Simulation summary

Sc3Bi2Te (scandium bismuth telluride) in C2/c
functional: MACE-MPA-0 (machine-learned potential)
elastic Debye temperature θ_D: 249.7 K

Ag2Al2Mg6PdPtY6 in P-6
functional: SevenNet-0 (machine-learned potential)
elastic Debye temperature θ_D: 197.1 K

SrScAu2Zn2 in C2/m
functional: PBEsol
elastic Debye temperature θ_D: 181.6 K

YNiIn2 intermetallic in Cmcm
functional: r2SCAN
elastic Debye temperature θ_D: 297.8 K